Calculated properties

Within EAM (force field), a (001)-oriented surface of Al2Ti (I41/amd, #141) (12.1 Å film) is found to have a specific surface energy of 1.1 J/m2. Within PBEsol, a (11-20)-oriented surface of Ni2Co3Rh (P3m1, #156) (7.6 Å film) is found to have a specific surface energy of 2.7 J/m2. The (11-20) surface of MgHg2Zn2Te5 (R3m) (4.5 Å film) was studied in PET-OMAD-S (machine-learned potential), where its specific surface energy equals 0.2 J/m2. Within PBEsol+D3(BJ), a (001)-oriented surface of ULiN2 (I41/amd, #141) (8.3 Å film) (remark: doubtful: it includes the strain energy of another functional's geometry) is found to have a specific surface energy of 1.4 J/m2. Within r2SCAN+SOC, a (11-20)-oriented surface of Zn2BaSb2 (P-3m1, #164) (9.1 Å film) is found to have a specific surface energy of 0.4 J/m2. Within WC, a (11-20)-oriented surface of CrTiC (R3m, #160) (10.3 Å film) (remark: doubtful: it includes the strain energy of another functional's geometry) is found to have a specific surface energy of 3.0 J/m2. A (11-20)-oriented surface of Al (R-3m, #166) (11.4 Å film) was studied in HISS (remark: doubtful: it includes the strain energy of another functional's geometry), where its specific surface energy equals 1.0 J/m2. In experiments on Al (Fm-3m), the mean surface energy is 1.08 J/m² (solid at melting point). Within LDA, the (110) surface of Co4Ga3Ge (P4/mmm) (10.0 Å film) (remark: doubtful: it includes the strain energy of another functional's geometry) is found to have a specific surface energy of 1.7 J/m2.